Simulation summary

SrTmInO4 (Pmc21) by DFT-r2SCAN => density 7.56 g/cm^3, E_hull (compound itself excluded from the hull) 14 meV/atom
GaAl4As5 (R3m) by r2SCAN+rVV10 => ΔE_f -0.6 eV atom⁻¹
TlMnBr3 (Cmcm), wavelength: 193 by DFT-HSE06 => 193 nm refractive index calculated with the HSE06 hybrid functional 2.40, birefringence at 193 nm from the HSE06 band structure 0.168
Ba2Pr3Cu4 (Immm) by r2SCAN+rVV10 => volume 30 A^3/atom
Ni2SiO4 (Fd-3m), temperature: 300 by Boltzmann equation in PET-OMat, on a structure that the potential relaxed and DFT didn't (remark: without scattering by spins) => Tr(κ_L)/3 at 300 K (BTE, ML interatomic potential) 24.73 W/m·K, largest eigenvalue of the κ_l tensor at 300 K (MLIP + BTE) 24.73 W/m·K, Boltzmann-transport lattice thermal conductivity κ_l along the poorest-conducting direction at 300 K from a machine-learned force field 24.73 W/m·K, MLIP-based Boltzmann-transport lattice thermal conductivity anisotropy (highest/lowest direction) at 300 K 1.00, average isotopically pure lattice thermal conductivity at 300 K (BTE, machine-learning potential) 25.34 W/m·K, a-axis lattice thermal conductivity at 300 K (BTE, machine-learned potential) 24.73 W/m·K
CuMgO2 (Cmme) by r2SCAN+U => density 5.27 g/cm^3, E_hull (compound itself excluded from the hull) 29 meV/atom
Sc12Ni6Ge (Im-3) by DFT-r2SCAN => volume 19 A^3/atom
CdIn3SnP5 (P1), temperature: 300 by Boltzmann equation in PET-MAD, on a structure that the potential relaxed and DFT didn't => Tr(κ_L)/3 at 300 K (BTE, ML interatomic potential) 26.11 W/m·K, largest eigenvalue of the κ_l tensor at 300 K (MLIP + BTE) 26.80 W/m·K, Boltzmann-transport lattice thermal conductivity κ_l along the poorest-conducting direction at 300 K from a machine-learned force field 25.16 W/m·K, MLIP-based Boltzmann-transport lattice thermal conductivity anisotropy (highest/lowest direction) at 300 K 1.07, average isotopically pure lattice thermal conductivity at 300 K (BTE, machine-learning potential) 26.96 W/m·K, MLIP-predicted mean relative line width of the phonon modes at 300 K from the Peierls-Boltzmann equation 0.39 %
β-V2O(PO4) (I41/amd) by DFT-r2SCAN => density 3.94 g/cm^3, E_hull (compound itself excluded from the hull) -2 meV/atom, atomisation energy per atom 5.91 eV atom⁻¹, density of states at the Fermi energy 0.13 per eV per atom
SbS2 (C2/m) by strained cells' stresses (r2SCAN+rVV10) => input longitudinal modulus for the AMSET calculation 54 GPa
MgHfN2 (R-3m), carriers: holes by a model fitted to full electron-phonon transport (PBEsol, on bands fitted to HSE06's, with spin-orbit coupling) => optimal orientation-averaged p-type S²σ from a model fitted to full e-ph matrix elements 15 μW/(cm K²)
MgAs2O6 (P-31m), temperature: 300, grain: 20 by Boltzmann equation in r2SCAN => κ_l,avg (300 K, phonon BTE, r2SCAN) 19.66 W/m·K, lowest principal lattice thermal conductivity at 300 K from the phonon Boltzmann equation with r2SCAN force constants 9.31 W/m·K, ratio of κ_L in the most conductive direction to that in the least conductive at 300 K (Boltzmann transport, r²SCAN) 2.67, average relative linewidth ⟨Γ/ω⟩ at 300 K from the r2SCAN phonon Boltzmann equation 0.89 %, off-diagonal share of the lattice thermal conductivity at 300 K from r2SCAN Boltzmann transport 1.45 %, r2SCAN orientationally averaged lattice thermal conductivity κ_lat for 20 nm grains at 300 K 7 W/m·K